## amorphous In-Zn oxide (In:Zn = 5:1), O atom (bonded to 4 In at 2.12 to 2.35 Å), defect-free, quenched sample 7
HSE06 on r2SCAN geometries results
remark: such values missed their lab check; a learned potential made the glass
quadrupole coupling C_Q of ¹⁷O: 2.13 MHz

## a-SiO$_{2}$ with OH:Si = 1:6 (Si$_{36}$O$_{75}$H$_{6}$ cell), reaction Si-OH + CH3OH → Si-OCH3 + H2O of one molecule with one Si-OH bond, lowest obtained in a survey of bonds of the same type
r2SCAN+rVV10 results
remark: this method missed its lab check on reaction energies; the glass is a bond-switching model
reaction energy (from the free gas and the empty glass, with the by-product removed to the gas, negative if favourable): -0.18 eV

## alpha-Al2O3 (R-3c), Cl on O's site next to Mg on Al's site, charge +1, spin 1/2, about C1 symmetry, nucleus: Al with 6 O at 1.82 to 2.03 Å, 1.86 Å from the atom with the most spin
r2SCAN on HSE06 geometries results
remark: this charge is never the stable one
quadrupole coupling eQVzz/h of ²⁷Al: -3.19 MHz
net spin on the atom (in its Voronoi cell): -0.008 electrons

## α-cristobalite SiO2(101) with 4.9 single silanols per nm², band of the O-H stretch of OH bonded to Si (one mode per cell) at the reacting site after the step Mg-O-H* + HfCl4 → Mg-O-HfCl3* + HCl (earlier: MgCp2 binds at O-H and loses Cp as CpH, then H2O replaces the grafted group's Cp with OH, releasing CpH), 1.6 nm² cell
DFT-PBEsol results
remark: the product may have lower forms
mean length of the stretching bonds: 0.971 Å

## Si(001)-(2×1) with SB steps having rebonded edges and H passivation away from the reaction site, reaction GeCl4(g) → GeCl3* + Cl* (dissociative adsorption) at the two atoms of the upper terrace's last dimer (bare Si and bare Si), 4.73 nm² slab cell
r2SCAN+rVV10 results
Ge-Si distance at the transition state (a bond that the reaction forms): 3.25 Å
Cl-Si distance at the transition state (a bond that the reaction forms): 3.89 Å
Ge-Cl distance at the transition state (a bond that the reaction breaks): 2.15 Å
lower bound on the transition state's imaginary frequency: 96 cm-1

## perovskite PbTiO3 with 4 Zr for Ti in 8 formula units, one quasi-random cell, stress-free
HSE06 on r2SCAN+rVV10 geometries results
remark: not checked against measurements
energy relative to 0.5 perovskite PbTiO3 + 0.5 perovskite PbZrO3: 73.0 meV per formula unit

## HfZrO$_{4}$ (HZO) (P$\bar{1}$), point defect W$_{Zr}$, ordered alloy
G0W0 from r2SCAN + r2SCAN relaxation energies results
remark: spin-orbit coupling matters here, and is left out; less sure for a partly filled d or f shell; a charge may not be stable; an unsure finite-size correction; the carriers may be the host's own; the host's gap may be too narrow; not converged with the cell's size; not checked against measurements
transition level above valence band (-3/-4): 5.44 eV

## gaseous Pt(CO)3(SMe2), name: tricarbonyl(dimethyl sulfide)platinum
G0W0@ωB97X-D3(BJ)//ωB97X-D3(BJ) results
remark: not checked against measurements
binding energy of occupied level 13 (counted from the highest, with levels of like energy grouped): 16.0 eV
binding energy of occupied level 14 (counted from the highest, with levels of like energy grouped): 16.5 eV
binding energy of occupied level 15 (counted from the highest, with levels of like energy grouped): 18.7 eV
binding energy of occupied level 16 (counted from the highest, with levels of like energy grouped): 19.0 eV
binding energy of occupied level 17 (counted from the highest, with levels of like energy grouped): 20.4 eV
binding energy of occupied level 18 (counted from the highest, with levels of like energy grouped): 23.5 eV

## dissociation of adsorbed SiClOCH$_{3}$ into adsorbed CH$_{3}$O and SiCl on Si-terminated ZrSi$_{2}$(021) (lattice parameters c < a < b)
r2SCAN+rVV10//rev-vdW-DF2 results
remark: the same calculation in rev-vdW-DF2 missed its lab check; the barrier may be too low, as DFT didn't follow the whole path
activation barrier from the adsorbed reactant: 0.76 eV

## reactant complex (RC) of MoO$_{2}$I$_{2}$ + HN(CH$_{3}$)$_{2}$ → MoO$_{2}$(N(CH$_{3}$)$_{2}$)I + HI, a gas-phase protolysis, total electron spin 0
PW6B95-D3(BJ)//ωB97X-D3(BJ) results
remark: not checked against measurements
enthalpy at 298 K relative to the separated reactants: -78.6 kJ/mol

## pristine (0001) facet of β-phase Si$_{3}$N$_{4}$, surface N atom (bonded to 2 Si, and to Zr of the adsorbate; 0.3 Å below the adsorbate-free surface's top heavy atom; one of 3 alike) beside intact adsorbed ZrCp(NMe2)3, θ = 0.67 nm⁻²
r2SCAN+rVV10 results
remark: the surface is metastable, as it has a lower form; partly dissociated, with a bond stretched by over 18%
shortest bond length N-Si: 1.69 Å
longest bond length N-Si: 1.73 Å
bond length N-Zr (to the adsorbate): 2.32 Å

## amorphous In-Ga oxide (In:Ga = 1:2), O atom (bonded to 2 In and 1 Ga at 1.88 to 2.19 Å), defect-free, quenched sample 7
HSE06 on r2SCAN geometries results
remark: such values missed their lab check; a learned potential made the glass
quadrupole coupling C_Q of ¹⁷O: 4.48 MHz

## amorphous oxide with a metal composition of In:Ga:Zn = 2:3:1, Ga atom (with a share of the trapped electrons; neighbours O at 1.87, 1.89 and 1.90 Å; nearest metal Ga at 2.60 Å; 1.55 Å from the defect) at an O vacancy with one H 2.1 Å away (charge -1; as H on metal; the missing O was bonded to 1 In and 2 Ga; the metals nearest to the vacant site are Ga at 1.6 Å, Ga at 1.6 Å, In at 2.3 Å, Ga at 3.5 Å and Ga at 3.8 Å)
DFT (r2SCAN) results
remark: not checked against measurements; a learned potential made the glass; metals trap two of the electrons, and in HSE06 such forms are almost never as stable as charge +1; without the cell's charged background, about 0.2 eV higher per unit of positive charge; with the core hole its sign may differ
initial-state Ga 1s binding-energy shift (relative to its element's mean in the defect-free film): 0.04 eV
initial-state Ga 1s binding-energy shift (relative to the same atom without the defect): 0.26 eV

## hydrolysis of the Y–O bond in the Y$_{2}$O$_{3}$ cluster model YCl$_{2}$(H$_{2}$O)-OY(OH)$_{2}$(H$_{2}$O) by H2O in aqueous solution, model with 3 extra explicit waters, bond hydrolysis in pure water
ωB97M-V/C-PCM//B3LYP-D4 results
remark: this method missed its lab check; the metal has fewer neighbors than in many solids, so may react far more easily than its film; the metal may hold too few waters; ωB97M-V's barriers on metals are below measured ones; forms with a further bridge, which can be much lower, were left out
Gibbs energy barrier at 25 °C (largest rise from the reactants or any minimum reached first): 73.4 kJ/mol
log10 of the Eyring rate per bond in s⁻¹ (25 °C, in pure water): -0.1

## amorphous form of HfOF$_{2}$, ligand transfer F* + Si(CH3)4 → CH3* + SiF(CH3)3, which hands CH3 to a top Hf atom (originally bonded to 6 F), lateral cell area of 1.39 nm²
transition-state theory on r2SCAN+rVV10 results
remark: this method missed its lab check on barriers; a higher saddle may lie on the way; one site of one small amorphous model; the barrier may be largely the molecule's release from another site
log10 of the rate constant of crossing the barrier in s⁻¹ (from the adsorbed state, 150 °C): -12.3
log10 of the rate constant of crossing the barrier in s⁻¹ (from the adsorbed state, 250 °C): -7.7
log10 of the rate constant of crossing the barrier in s⁻¹ (from the adsorbed state, 350 °C): -4.6

## Mo (molybdenum) (Im$\bar{3}$m), Ru_Mo-C_i pair, supercell of 108 sites, d$_{pair}$ = 1.92 Å, no host neighbors in common, CN(C–Mo) = 5
DFT (r2SCAN) results
shortest C-Mo distance: 2.00 Å

## amorphous Zr2Al2O7, one triplet O2 molecule, at one cell's bottleneck, in a ring of 4 Al, 3 Zr and 7 O atoms, centred 1.49 Å from the nearest atom of the undisturbed glass, closest contact O to Al 2.04 Å, at the transition state
r2SCAN+rVV10 results
remark: a learned potential made the glass; bonds of the glass change; the search can miss sites where the gas takes an electron or reacts; for the intact gas, which may also react with the glass; the gas is partly an ion, which semilocal DFT favours; a lower path may be missing
Bader charge of the molecule: -0.32 e
share of the free molecule's spin that stays on it: 0.86
bond length in the molecule: 1.250 Å
largest displacement of an atom of the glass: 1.62 Å
strain energy of the glass: 3.41 eV

## pristine (110) facet of W, ordered monolayer of the carboxylic acid C7H5F9O2 (R-COOH → RCOO* + ½ H2, R = 1H,1H,2H,2H-perfluorohexyl), 3.54 molecules per square nanometre, with 1 in the computational cell
BEEF-vdW on rev-vdW-DF2 geometries results
remark: not checked against measurements
work function of the uncoated surface: 5.06 eV

## CHOH(ads) on CH$_{2}$CHCH$_{2}$-precovered Ir(211) with a CH$_{2}$CHCH$_{2}$ areal density of 1.8 × 10^14 cm⁻², simulation cell of 1.09 nm² in the surface plane
optB88-vdW//rev-vdW-DF2 results
remark: the same calculation in rev-vdW-DF2 missed its lab check on clean surfaces
formation energy (against CH4(g), H2O(g) and H2(g)): 0.46 eV
change in adsorption energy from the clean surface (positive if weaker): -0.01 eV

## underdense amorphous InGaZnO$_{4}$ of density 5.24 g/cm³, O atom (neighbours Ga at 1.82 Å (which has 4 O), Ga at 1.91 Å (4 O), Ga at 1.92 Å (4 O); 1.84 Å from the defect) at an O vacancy (charge +2; the missing O was bonded to 1 In and 2 Ga; nearest metals Ga at 1.9 Å, Ga at 2.2 Å, In at 2.7 Å, Ga at 3.2 Å and Zn at 3.5 Å), broadening width 1 eV, energies corrected to reproduce the experimental peak in ZnO
r2SCAN with a full core hole results
remark: not checked against measurements; a learned potential made the glass
peak cross-section of the O K-edge absorption (1st of 4 peaks): 0.89 Mb
peak cross-section of the O K-edge absorption (2nd of 4 peaks): 0.80 Mb
peak cross-section of the O K-edge absorption (3rd of 4 peaks): 0.88 Mb
peak cross-section of the O K-edge absorption (4th of 4 peaks): 0.63 Mb

## Mg-Ta co-doped h-BN-like GaN (4.17% Mg, 2.08% Ta of cation sites), constrained to be planar, fully relaxed, single Ga$_{45}$Mg$_{2}$TaN$_{48}$ SQS
DFT-PBEsol results
remark: not checked against measurements
lattice constant a: 3.323 Å
lattice constant c: 4.703 Å

## rutile GeO2 (P42/mnm), interstitial Cr, in the lowest form on its migration path
DFT (r2SCAN) results
remark: a rival form or path lies close; the supercell may bias an open shell's anisotropy; not checked against measurements
lowest principal value of the elastic dipole (positive if it expands the crystal) (charge +3, Fermi level at the valence band top): 12.5 eV
middle principal value of the elastic dipole (positive if it expands the crystal) (charge +3, Fermi level at the valence band top): 22.8 eV
highest principal value of the elastic dipole (positive if it expands the crystal) (charge +3, Fermi level at the valence band top): 41.2 eV

## gas-phase abstraction Pt(CH3)3Cp + F → Pt(CH2)(CH3)2Cp + HF
ωB97X-D3(BJ) results
reaction entropy at 298 K and 1 bar: 22.3 J/(mol K)
zero-point contribution to the reaction enthalpy: -12.5 kJ/mol

## hydroxylated monoclinic HfO2(-111), with 2.3 terminal OH and 2.3 bridging OH per nm², Cl atom (bonded to Hf of the surface) of reacted WCl6 (split into Cl5W (on Hf and O) and Cl (on Hf)), coverage 0.76 per nm²
PBEsol ΔSCF on r2SCAN+rVV10 geometries results
remark: its lab check passed, but had no case like this; other products may be lower
core-level Cl 2p3/2 binding energy (from the vacuum level of the adsorbate-free surface, calibrated to one measured line): 202.82 eV

## (110) surface of germanium with every outermost atom terminated by a single hydrogen atom, etch step (*Ge)(*GeH)2GeH + N2O(g) → (*GeH)2GeH-O-*Ge + N2(g) (N2O inserting O into the Ge-Ge back bond), periodic slab with a lateral area of 1.36 nm²
transition-state theory on r2SCAN+rVV10 results
remark: this method missed its lab check on barriers
log10 of the rate of crossing the barrier in s⁻¹ (from the gas at 1 Torr, per free site, 25 °C): -32.5
log10 of the rate of crossing the barrier in s⁻¹ (from the gas at 1 Torr, per free site, 250 °C): -17.0
log10 of the rate of crossing the barrier in s⁻¹ (from the gas at 1 Torr, per free site, 600 °C): -8.6
log10 of the rate constant of crossing the barrier in s⁻¹ (from the adsorbed state, 25 °C): -25.2

## amorphous In-Ga-Zn oxide (In:Ga:Zn = 5:1:6), O atom (bonded to 2 In and 2 Zn; 3.44 Å from the defect) at an O vacancy with one H 2.4 Å away (charge -1; as H on metal; the missing O was bonded to 1 In and 2 Zn; the metals nearest to the vacant site are Zn at 1.5 Å, Zn at 1.6 Å, In at 2.4 Å, Zn at 2.8 Å and Zn at 2.9 Å)
HSE06 on r2SCAN geometries results
remark: such values missed their lab check; a learned potential made the glass; it may ionize in a larger cell; metals trap two of the electrons, and in HSE06 such forms are almost never as stable as charge +1
quadrupole coupling C_Q of ¹⁷O: 1.49 MHz

## Ni(EtCp) adsorbed on Ni/Si-terminated NiSi(111) precovered with 1.3 (EtCp) per nm², simulation cell of 1.54 nm² in the surface plane
rev-vdW-DF2 results
shortest bond from adsorbate Ni to surface Si: 2.28 Å
shortest bond from adsorbate Ni to surface Ni: 2.67 Å
longest C-C bond length within the adsorbate: 1.53 Å
longest Ni-C bond length within the adsorbate: 2.20 Å

## amorphous oxide with a metal composition of In:Ga:Zn = 1:3:6, O atom (bonded to 4 Zn; 2.89 Å from the defect) at an O vacancy with one H 3.6 Å away (charge -1; as H on metal; the missing O was bonded to 4 Zn; the metals nearest to the vacant site are Zn at 1.6 Å, In at 1.6 Å, Zn at 1.9 Å, Zn at 3.3 Å and Zn at 3.5 Å)
HSE06 on r2SCAN geometries results
remark: such values missed their lab check; a learned potential made the glass; metals trap two of the electrons, and in HSE06 such forms are almost never as stable as charge +1
quadrupole coupling C_Q of ¹⁷O: 2.35 MHz

## cristobalite-like germanium diselenide (I$\bar{4}$2d), point defect Pt$_{Ge}$, Δμ$_{i}$ = 0 for all elements, relative to the elemental phases
hybrid DFT (HSE06) results
remark: a hybrid suits this metal reservoir poorly; not checked against measurements
formation energy with Fermi level in mid gap: 1.59 eV
most stable charge with Fermi level in mid gap: -1 e
formation energy with Fermi level at valence band top (charge -1): 2.81 eV
formation energy with Fermi level at valence band top (charge -2): 4.54 eV
formation energy with Fermi level at valence band top (charge -3): 6.75 eV
formation energy with Fermi level at valence band top (charge -4): 9.15 eV

## hexagonal lanthanum oxide, Zr$_{La}$-Hf$_{La}$ complex, energetically preferred configuration in each charge state
DD-r2SCAN results
remark: not checked against measurements
lowest principal value of the elastic dipole (positive if it expands the crystal) (charge +2, Fermi level at the valence band top): -20.1 eV
middle principal value of the elastic dipole (positive if it expands the crystal) (charge +2, Fermi level at the valence band top): -13.2 eV
highest principal value of the elastic dipole (positive if it expands the crystal) (charge +2, Fermi level at the valence band top): -2.1 eV

## gas-phase reaction Mo(CO)5(CNMe) → Mo(CO)4(CNMe) + CO, CNMe: methyl isocyanide
a collision-limit estimate on r2SCAN-D4//PBE0-D3(BJ) results
remark: not checked against measurements
log10 of an upper bound on the high-pressure rate constant in s⁻¹ (200 °C): -0.3
log10 of an upper bound on the high-pressure rate constant in s⁻¹ (300 °C): 3.0
log10 of an upper bound on the high-pressure rate constant in s⁻¹ (400 °C): 5.3

## amorphous In-Ga-Zn oxide (In:Ga:Zn = 3:1:2), O atom (bonded to 4 In and 1 Zn; to 3 In and 1 Zn without the defect; 3.10 Å from the defect) at an O vacancy holding two H (charge +2; as one H on metal and a hydroxyl; the missing O was bonded to 4 In; nearest metals In at 2.1 Å, In at 2.3 Å, In at 2.3 Å, In at 2.6 Å and Ga at 3.5 Å)
DFT (r2SCAN) results
remark: such values missed their lab check; a learned potential made the glass
quadrupole coupling C_Q of ¹⁷O: 1.98 MHz
field-gradient asymmetry η: 0.64